Computed values

[DFT-PBEsol] beta-Si3N4, C at the N position (C_N), N 2c site on the threefold axis, -1 charge state: C-Si bond length (3 nearest Si atoms) = 1.74 Å, radial force constant kr between C and each of its 3 nearest Si neighbours = 21.9 eV/Å²
[RPBE-D3//r2SCAN+rVV10] SiMe3Cl adsorbed on Si(111), with one CH3 on each top Si atom, coverage 0.87 × 10¹⁴ cm⁻², molecular state (remark: not checked against measurements): E_ads (negative for stable adsorption) = -0.30 eV
[hybrid DFT (HSE06)] tetragonal IrLaGe3 [I4mm], crystal structure from r2SCAN: ρλ along the a axis at constant λ = 25.6 ×10⁻¹⁶ Ω m², (ρ₀λ)_c, constant mean free path = 18.5 ×10⁻¹⁶ Ω m², constant-mean-free-path ρλ (harmonic mean over the three principal axes) = 22.7 ×10⁻¹⁶ Ω m²
[DD-RSH-CAM] hexagonal La2O3 [P-3m1], P at the O position (P_O), site 2d, coordinated by 4 La and 3 O at 2.60 Å on average: nearest-neighbour distance dNN of P (neighbour: O), charge +5 = 1.58 Å, off-center distance of the P dopant, charge state +5 = 0.75 Å, nearest-neighbour distance dNN of P (neighbour: La), charge -1 = 2.68 Å, off-center distance of the P dopant, charge state -1 = 0.46 Å
[r2SCAN with spin–orbit coupling + Boltzmann transport with a constant mean free path] monoclinic Ni7Zr2 [C2/m], crystal structure from r2SCAN, cell edges a, c, b in order of increasing length (remark: not checked against measurements): transverse ordinary magnetoresistance Δρ/ρ0 (three-axis mean, B × mean free path = 100 T·nm) = 2.5 %, transverse ordinary magnetoresistance Δρ/ρ0 (three-axis mean, B × mean free path = 1000 T·nm) = 61 %, orbital LMR at B × MFP = 100 T nm (mean of three axes) = 1.1 %, orbital LMR at B × MFP = 1000 T nm (mean of three axes) = 22 %
[ωB97M-V//ωB97X-D3(BJ)] gas-phase dissociative ionization e⁻ + InMe2Cl → InMeCl + CH3⁺ + 2 e⁻ (remark: not checked against measurements): thermochemical threshold at 0 K = 12.44 eV
[r2SCAN+rVV10//rev-vdW-DF2] splitting of an adsorbed N2H4 molecule into 2 NH2 adspecies on Rh(211) (remark: not checked against measurements; the slab's lower magnetic state isn't used): reaction energy with each species adsorbed separately = -2.23 eV
[PBEsol on rescaled r2SCAN geometries] cubic ZnS [F-43m], mode I cleavage on (111), split across an interplanar gap of 2.34 Å, exposing zinc on one face and sulfur on the opposite face (remark: not checked against measurements; may be of another magnetic state): σ_max of the rigid traction–separation curve (estimated at the r²SCAN peak position) = 16.8 GPa